Computed values

HfZr2Cu (P4/mmm, #123) by r²SCAN+D3(BJ)-ATM+SOC (remark: doubtful: it includes the strain energy of another functional's geometry) → ΔHf -0.1 eV atom⁻¹
Y3C (Immm), (010) surface, 9.9 Å film by HSE06 → average DOS within approximately ±0.2 eV of the Fermi level 0.648 states/eV per atom